Simulation summary

According to DFT (r2SCAN), Ti4Au4Al3In [Imm2] has a VRH shear modulus G of 57.37 GPa, an isotropic Young's modulus in the Voigt–Reuss–Hill (VRH) scheme of 151.2 GPa, an alloy formation enthalpy from the P63/mmc parent compounds TiAuAl and TiAuIn of 8.602 meV/atom, a VRH Poisson's ratio of 0.318, a longitudinal acoustic velocity (polycrystalline average) of 4.712 km s⁻¹ and an aggregate shear-wave velocity VS of 2.433 km s⁻¹.